First-principles data

| formula | case | theory | remark | result |
|---|---|---|---|---|
| hydroxylated m-HfO2(-111) slab with 2.3 singly coordinated and 2.3 bridge-bonded OH groups per nm² of surface | Cl atom (bonded to Hf of the surface; accepting an H bond from O) of reacted SiH3Cl (split into SiH3 (on Hf and O) and Cl (on Hf)), areal coverage of 0.76 per square nanometer | r²SCAN+rVV10 | other products may be lower | bond length Cl-Hf (to the surface) 2.54 Å; hydrogen-bond length from H to its acceptor (accepted from O) 2.13 Å; height above the adsorbate-free surface's top heavy atom 0.8 Å |
| α-cristobalite SiO2(101) with 4.9 single silanols per nm² | Cl atom (in Cl2HHfSe; bonded to Hf; one of 2 alike) of the adsorbed product of the step O-HfCl3* + H2Se → O-HfCl2(SeH)* + HCl (earlier: HfCl4 binds at O-H and loses Cl as HCl), coverage 0.61 per nm² | r²SCAN+rVV10 | the product may have lower forms | bond length Cl-Hf 2.32 Å; height above the adsorbate-free surface's top heavy atom 2.8 Å |
| bare (0001)-oriented slab of hexagonal La2O3 | Cl atom (in Cl3Hf; bonded to Hf) of the adsorbed product of the step HfCl4 → HfCl3* + Cl*, areal coverage of 0.83 per square nanometer | r²SCAN+rVV10 | the product may have lower forms | bond length Cl-Hf 2.38 Å; height above the adsorbate-free surface's top heavy atom 4.3 Å |
| Si(100)-(2×1), with one Cl on each dimer atom | surface Cl atom (bonded to Hf of the adsorbate; 2.6 Å above the adsorbate-free surface's top heavy atom) beside reacted HfCp2Me2 (split into C11H13ClHf (with Cl from the slab, with no bond to the surface) and CH3 (on Si)), coverage 0.85 per nm² | r²SCAN+rVV10 | other products may be lower | bond length Cl-Hf (to the adsorbate) 2.41 Å |
| pristine aluminum (111) substrate | Cl atom (bonded to Hf; one of 2 alike) of intact adsorbed HfCl4, areal coverage of 0.91 per square nanometer | r²SCAN+rVV10 | - | bond length Cl-Hf 2.35 Å; height above the adsorbate-free surface's top heavy atom 3.6 Å |
| pristine TiN(100) | Cl atom (in Cl2Hf; bonded to Hf, and to Ti of the surface; one of 2 alike) of the adsorbed product of the step HfCl3* → HfCl2* + Cl* (earlier: HfCl4 dissociates at its bond to Cl), areal coverage of 0.86 per square nanometer | r²SCAN+rVV10 | the product may have lower forms | bond length Cl-Hf 2.40 Å; bond length Cl-Ti (to the surface) 2.65 Å; height above the adsorbate-free surface's top heavy atom 2.6 Å |
| OH-terminated bixbyite Y2O3(111) with a bridging OH density of 3.1 nm⁻² | Cl atom (in Cl3Hf; bonded to Hf, and to Y of the surface) of the adsorbed product of the step O-H* + HfCl4 → O-HfCl3* + HCl, areal coverage of 0.52 per square nanometer | r²SCAN+rVV10 | the product may have lower forms | bond length Cl-Hf 2.55 Å; bond length Cl-Y (to the surface) 2.96 Å; height above the adsorbate-free surface's top heavy atom 1.0 Å |
| H/Si0.5Ge0.5(100)-(2×1) with two H per dimer, one on each atom | Cl atom (in Cl3Hf; bonded to Hf; one of 3 alike) of the adsorbed product of the step Si-H* + HfCl4 → Si-HfCl3* + HCl, areal coverage of 0.82 per square nanometer | r²SCAN+rVV10 | one random arrangement of the alloy; the product may have lower forms | bond length Cl-Hf 2.30 Å; height above the adsorbate-free surface's top heavy atom 2.8 Å |